Computed values

Ti8Fe3Ni (P422), on the lattice of Zr8Fe3Ni; r2SCAN; lowest optical-branch frequency at the BZ center (negative for an imaginary mode) 38.51 cm^-1